{"formula": "third transition state in the aqueous cleavage of the Sn-O bond of Sn(OH)3-OIn(OH)2(H2O) (a cluster model of an oxide of In, Ga, Zn or Sn, such as IGZO or ITO) by H3PO4", "case": "3 further explicit waters, etchant at 1 mol/L, a path on which the metal first binds the new group; at this point: Sn-O breaks", "xc": "ωB97M-V/SMD//B3LYP-D4", "Wiberg bond order between the central Sn and the leaving O": 0.07, "IAO charge on the leaving O [e]": -0.73}
{"formula": "reaction MoOCl4* + H* → MoOCl3* + HCl* on Mo(321) precovered with 10.8 H per nm²", "case": "lateral cell area: 1.11 nm²", "xc": "harmonic transition-state theory on r2SCAN+rVV10//rev-vdW-DF2", "remark": "the same calculation in rev-vdW-DF2 missed its lab check on clean surfaces' barriers; it may split as it lands; close to its periodic image, so may depend on the cell's size; the path's real top is probably higher; only an estimate, as no saddle converged; may be too fast, as any rise to the separated fragments isn't counted; further bonds break past the saddle", "log10 k_fwd (s⁻¹ per site, unit coverages) at 200 °C": 4.1, "log10 k_fwd (s⁻¹ per site, unit coverages) at 300 °C": 5.9, "log10 k_fwd (s⁻¹ per site, unit coverages) at 400 °C": 7.2}
{"formula": "gas-phase formation of Si(CH3)3(SCH3) and H2 from SiH(CH3)3 and CH3SH by protonolysis", "xc": "transition-state theory with Eckart tunneling on PW6B95-D3(BJ)//ωB97X-D3(BJ)", "remark": "the same calculation in ωB97M-V missed its lab check on rates", "common logarithm of the high-pressure limiting rate coefficient in cm³ molecule⁻¹ s⁻¹ at 100 °C": -39.1, "common logarithm of the high-pressure limiting rate coefficient in cm³ molecule⁻¹ s⁻¹ at 200 °C": -33.9, "common logarithm of the high-pressure limiting rate coefficient in cm³ molecule⁻¹ s⁻¹ at 300 °C": -30.4, "common logarithm of the high-pressure limiting rate coefficient in cm³ molecule⁻¹ s⁻¹ at 400 °C": -28.0}
{"formula": "hydroxylated α-Al2O3(0001), with 15.3 bridging OH per nm²", "case": "Mg atom (bonded to 3 O of the surface) of the adsorbed product of the step O-H* + O-Mg(C5H5)* → (O)2Mg* + CpH (earlier: MgCp2 binds at O-H and loses Cp as CpH), coverage 0.73 per nm²", "xc": "r2SCAN+rVV10", "remark": "the product may have lower forms", "d_min(Mg_ads–O_surf) [Å]": 1.82, "max. Mg-O bond length (adsorbate-substrate) [Å]": 1.89, "height z (z = 0 at the top heavy atom of the adsorbate-free surface) [Å]": 0.4}
{"formula": "the reaction SiI2OCH3* → SiIOCH3* + I* on Si-terminated HfSi(210) (axes b < c < a)", "xc": "harmonic transition-state theory on optB88-vdW//rev-vdW-DF2", "remark": "the same calculation in rev-vdW-DF2 missed its lab check on barriers", "log10(k1/s⁻¹), forward step, T = 200 °C": 12.5, "log10(k1/s⁻¹), forward step, T = 300 °C": 12.7, "log10(k1/s⁻¹), forward step, T = 400 °C": 12.8, "lg(k_rev/s⁻¹) at 300 °C, site-normalised, unit coverages": 10.1}
{"formula": "symmetric Σ13(510)[001] tilt boundary in an fcc gold bicrystal", "xc": "r2SCAN + Landauer transport", "remark": "this method missed its lab check", "Sharvin-corrected specific resistance [fΩ m²]": 0.166, "mean electron reflectance [%]": 12.8, "Landauer conductance per unit area [×10¹⁵ S/m²]": 0.7675}
{"formula": "4H-CSi", "case": "boron–fluorine defect pair (B_Si–F_i), 4H polytype, charge -1, spin 1/2, on the quasi-cubic site of Si, about C1 symmetry, nucleus: Si with 4 C at 1.83 to 1.89 Å, 4.29 Å from the atom with the most spin", "xc": "r2SCAN on HSE06 geometries", "remark": "this charge is never the stable one; the isotropic part lacks core polarization", "²⁹Si isotropic hyperfine coupling constant [MHz]": -31.9, "anisotropic HF interaction constant b for ²⁹Si (defined by A∥ = a + 2b) [MHz]": -3.25}
{"formula": "elementary step CH3(ads) → CH2(ads) + H(ads) on CoSi(100) terminated by both Co and Si, at CH3 precoverage of 6.8 nm⁻²", "case": "lateral cell area: 1.17 nm²", "xc": "rev-vdW-DF2", "remark": "not checked against measurements; the layer rearranges into a higher form than its reference, and a lower one may exist", "ΔE of reaction with adsorbates at infinite separation [eV]": 0.33}
{"formula": "Ge4Se3S", "sg": "P-1", "case": "Rh on Ge's site, an ordered alloy, on the 2i site with 1 S + 2 Se neighbours at a mean 2.53 Å", "xc": "DD-RSH-CAM", "remark": "a charge may not be stable", "lower end of the stable charge-state range [e]": -3}
{"formula": "the aqueous cleavage of the Mo-O bond of MoO2(OH)-OMoO2OH (a cluster model of MoO3) by acid hydrolysis with H3O⁺", "case": "3 further explicit waters, etchant at 1 mol/L, hydrolysis", "xc": "r2SCAN-D4/SMD//B3LYP-D4", "remark": "this method missed its lab check; includes the metal's uptake of water; the metal may hold too few waters; forms with a further bridge, which can be much lower, were left out", "Gibbs free energy of association of the separated reactants into the reactant complex at 25 °C [kJ mol⁻¹]": 18.6, "G(TS) − ΣG(isolated reactants) for Mo–O bond cleavage at 25 °C [kJ mol⁻¹]": 54.8, "ΔG of the product complex vs. separated reactants (25 °C) [kJ mol⁻¹]": 47.2}
{"formula": "bare (10-10)-oriented GaN surface", "case": "ordered monolayer of the sulfonic acid C8H18O3S (R-SO3H → RSO3* + H*, R = octyl, H* on a surface anion), molecular coverage 4.06 nm⁻², 2 per periodic cell", "xc": "optB88-vdW on rev-vdW-DF2 geometries", "remark": "not checked against measurements", "SAM formation energy per molecule vs the unfunctionalized surface and gas-phase precursor (negative if exothermic) [eV]": -4.46}
{"formula": "m-HfO2", "case": "indium–zirconium defect pair (In_Hf–Zr_Hf), charge +1, spin 1, about C1 symmetry, nucleus: Zr with 7 O at 2.04 to 2.22 Å, part of the defect, 2.15 Å from the atom with the most spin", "xc": "DD-PBE0 on HSE06 geometries", "remark": "the isotropic part is numerically unsure by about 3 MHz; the isotropic part lacks core polarization", "isotropic component of the ⁹¹Zr hyperfine tensor [MHz]": 5.51}
{"formula": "gas-phase oxidative addition IrCp(CO) + GeH4 → IrH(GeH3)Cp(CO)", "xc": "PBE0-D3(BJ)//ωB97X-D3(BJ)", "remark": "the same calculation in ωB97M-V missed its lab check on activation energies; strong spin-orbit coupling is left out", "TS enthalpy relative to isolated reactants (triplet surface, T = 298 K) [kJ mol⁻¹]": 0.4}
{"formula": "amorphous InGaZnO_x (In/Ga/Zn molar ratio 2/1/3)", "case": "In atom (bonded to 4 O; to 5 O without the defect; 2.16 Å from the defect) at an O vacancy (charge 0; the missing O was bonded to 2 In and 1 Zn; nearest metals In at 1.7 Å, In at 2.2 Å, Zn at 2.4 Å, In at 3.0 Å and In at 3.1 Å)", "xc": "r2SCAN", "remark": "such values missed their lab check, which had only other elements; a learned potential made the glass", "quadrupole coupling constant C_Q of ¹¹⁵In [MHz]": -248, "quadrupole asymmetry parameter η": 0.58}
{"formula": "the gas-phase protolysis AlH(CH3)2 + (CH3)2NNH2 → Al(CH3N(CH3)NH)(CH3)2 + H2", "xc": "transition-state theory with Eckart tunneling on PW6B95-D3(BJ)//ωB97X-D3(BJ)", "remark": "the same calculation in ωB97M-V missed its lab check on rates", "common logarithm of the high-pressure limiting rate coefficient in cm³ molecule⁻¹ s⁻¹ at 100 °C": -15.3, "common logarithm of the high-pressure limiting rate coefficient in cm³ molecule⁻¹ s⁻¹ at 200 °C": -15.3, "common logarithm of the high-pressure limiting rate coefficient in cm³ molecule⁻¹ s⁻¹ at 300 °C": -15.2, "common logarithm of the high-pressure limiting rate coefficient in cm³ molecule⁻¹ s⁻¹ at 400 °C": -15.1}
{"formula": "a Ga dangling bond (backed by two As and one O) with added SH near the interface of Al2O3 on cation-terminated In0.5Ga0.5As(001)", "case": "0.3 Å into the In0.5Ga0.5As from interface 2, the lower cation-terminated (001) face of In0.5Ga0.5As against Al2O3", "xc": "r2SCAN", "remark": "one site in one model; shallow levels aren't counted; a lower structure may be missing; the passivant also bonds to other atoms", "thermodynamically stable charge state for all Fermi levels in the In0.5Ga0.5As gap [e]": 0.00}
{"formula": "CH3OH* decomposition to CH2OH* + H* over Ir(211) in the presence of coadsorbed ethylcyclopentadienyl (EtCp) at 1.6 nm⁻²", "case": "lateral cell area: 1.82 nm²", "xc": "RPBE//rev-vdW-DF2", "remark": "the barrier may be too high, as the path starts above the reactants' lowest state; any barrier to entering the layer is left out", "transition-state energy relative to the gas-phase reactant [eV]": 0.48}
{"formula": "wurtzite OZn", "case": "rhodium atom occupying a zinc lattice site (Rh_Zn), charge state 0, 3 unpaired spins", "xc": "HSE06 (partly with r2SCAN force constants) + T-matrix", "remark": "not checked against measurements; leaves out scattering by the defect's spin or reorientation", "lowest frequency of resonant phonon scattering, identified from phase shifts, sharp or broad [THz]": 2.1}
{"formula": "amorphous InGaZnO4 with a surface OH density of 6.9 nm⁻²", "case": "reaction O-H* + InMe2(dmp) → O-InMe(dmp)* + CH4 (first ligand exchange; dmp = 3-dimethylaminopropyl), lateral cell size 1.16 nm²", "xc": "r2SCAN+rVV10", "remark": "one patch of a glass that a learned potential made", "zero-point energy correction to the activation barrier from the adsorbed state [eV]": -0.11, "zero-point vibrational energy (ZPVE) correction to the transition state energy with respect to the isolated reactants [eV]": -0.09, "ZPE contribution to ΔE_rxn (separated products relative to separated reactants) [eV]": -0.01}
{"formula": "amorphous InGaZnO_x (In/Ga/Zn molar ratio 1/2/1)", "case": "In atom (bonded to 6 O at 2.11 to 2.38 Å) (the higher in coupling of 2 such), pristine structure from quench run 7", "xc": "r2SCAN with semicore states", "remark": "such values missed their lab check, which had only other elements; a learned potential made the glass; the sign means little, as η is near 1", "quadrupole coupling constant C_Q of ¹¹⁵In [MHz]": 181}
{"formula": "a-GaZnO (Ga:Zn = 5:1)", "case": "Ga atom (bonded to 5 O; 3.13 Å from the defect) at an O vacancy holding one H (charge +1; as H on metal; the missing O was bonded to 3 Ga; nearest metals Ga at 1.9 Å, Ga at 2.0 Å, Ga at 2.3 Å, Ga at 3.4 Å and Ga at 3.4 Å)", "xc": "r2SCAN", "remark": "such values missed their lab check; a learned potential made the glass; the sign means little, as η is near 1", "C_Q (e²qQ/h) of ⁷¹Ga [MHz]": 6.1, "quadrupole asymmetry parameter η": 0.97}
{"formula": "single lead atom on free-standing monolayer 1H-MoS2 with O in place of both S atoms of one column", "xc": "HSE06+rVV10 on r2SCAN+rVV10 geometries", "remark": "not checked against measurements; assumes that the spin changes freely", "penetration barrier through the sheet from the landing site [eV]": 5.84}
{"formula": "gas-phase formation of WH2Br3 and HBr from WHBr4 and H2 by protonolysis", "xc": "ωB97M-V//ωB97X-D3(BJ) (ωB97X-V for some structures)", "remark": "this method missed its lab check on activation energies; strong spin-orbit coupling is left out", "ΔH‡(298 K) relative to separated reactants on the doublet surface [kJ mol⁻¹]": 83.6}
{"formula": "an extra Rh atom in amorphous Na2Si2O5", "case": "Fermi level at mid-gap", "xc": "PBEsol on r2SCAN geometries", "remark": "not checked against measurements; a learned potential made the glass", "stable charge state q [e]": 1}
{"formula": "gas-phase formation of Hf(CH3O)2I2 and HI from Hf(CH3O)I3 and CH3OH by protonolysis", "xc": "PBE0-D3(BJ)//ωB97X-D3(BJ)", "remark": "the same calculation in ωB97M-V missed its lab check on activation energies", "enthalpy barrier at 298 K with respect to the free reactants on the singlet potential energy surface [kJ mol⁻¹]": 4.8}
{"formula": "B-Nb2O5", "sg": "C2/c", "case": "cobalt atom occupying a niobium lattice site (Co_Nb)", "xc": "r2SCAN", "Co site-projected magnetic moment inside the PAW augmentation sphere, defect charge 0 [μ_B]": 1.01, "Co site-projected magnetic moment inside the PAW augmentation sphere, defect charge -3 [μ_B]": 2.65}
{"formula": "the reaction Rh(C2H4)2(Cp)* + H* → Rh(C2H4)2* + CpH* on Rh(100)", "xc": "harmonic transition-state theory on RPBE//rev-vdW-DF2", "remark": "an adsorbate's ring lies on the surface, and has nearly left its metal; the path may rise further; the barrier may be far too high, as the path may not begin at the reactant's lowest pose; only an estimate, as no saddle converged", "log10 k_fwd (s⁻¹ per site, unit coverages) at 200 °C": 2.5, "log10 k_fwd (s⁻¹ per site, unit coverages) at 300 °C": 4.3, "log10 k_fwd (s⁻¹ per site, unit coverages) at 400 °C": 5.5}
{"formula": "the aqueous cleavage of the Si-N bond of Si(OH)F2-NHSiH3 (a cluster model of silicon nitride) by H3PO4 with H3O⁺", "case": "3 further explicit waters, etchant at 1 mol/L, its parts already together, associative path", "xc": "ωB97M-V/SMD//B3LYP-D4", "remark": "this method missed its lab check; no saddle was found, so a constrained structure stands in for it", "Gibbs energy ΔG of the Si–N bond-breaking transition state TS3 at 25 °C referenced to infinitely separated reactants [kJ mol⁻¹]": 21.4}
{"formula": "polar orthorhombic (Pca21) HfO2 with uncompensated vacancies on 1.56% of the O sites", "case": "(001) film at 0% biaxial strain, Hf32O63 cell, uniform polarization reversal with the polar and spacer layers swapping roles", "xc": "r2SCAN+rVV10", "volume per cation at the transition state [Å³]": 33.13, "theoretical bandgap energy (at the transition state) [eV]": 2.01}
{"formula": "clean Ru(0001) surface", "case": "band of the symmetric Ru-B stretch of B bonded to three Ru (one mode per cell) at the reacting site after the step BH3 → BH2* + H*, A_cell = 1.0 nm²", "xc": "rev-vdW-DF2", "remark": "the product may have lower forms", "avg. bond length (stretching bonds) [Å]": 2.093}
{"formula": "monoclinic O2Zr", "case": "niobium–vacancy defect pair (Nb_Zr–V_O), charge -1, spin 1, on the O site with 4 Zr at a mean 2.21 Å, about C1 symmetry, nucleus: O with 2 Zr at 2.01 to 2.09 Å and 1 Nb at 2.14 Å, 2.14 Å from the atom with the most spin", "xc": "PBEsol on HSE06 geometries", "a_iso(¹⁷O) [MHz]": 3.01, "¹⁷O anisotropic HFCC A_aniso (A∥ = A_iso + 2A_aniso) [MHz]": -1.33, "¹⁷O quadrupole coupling constant [MHz]": -1.37, "Voronoi spin population of the atom [electrons]": 0.070}
{"formula": "zinc blende GaSb", "sg": "F-43m", "case": "gallium–antimony divacancy (V_Ga–V_Sb), most stable configuration of each charge state", "xc": "DD-r2SCAN", "remark": "not checked against measurements", "relaxation volume in charge state -2 with the Fermi level at the valence band maximum [Å³]": -35.6, "relaxation volume (charge state -2, electron reservoir at the CBM) [Å³]": -82.1, "lower bound over defect orientations of the formation energy change per unit tensile biaxial strain in the (001) plane, charge -2, Fermi level at VBM [meV/%]": 105, "maximum dE_f/dε over defect orientations for biaxial tensile strain in the (001) plane, q = -2, EF at the VBM [meV/%]": 212, "rate of change of the formation energy with uniaxial-stress tensile strain along [110], q = -2, Fermi energy at the valence band edge, lowest value over orientations [meV/%]": 44, "upper limit over orientations of the formation energy vs. tensile strain slope, uniaxial stress along [110], charge -2, Fermi energy at the valence band edge [meV/%]": 158}